When monoclinic HfAc2Rb2S6 [C2/m] is calculated with r²SCAN+rVV10, the effective mass of electrons is 0.79 m_e.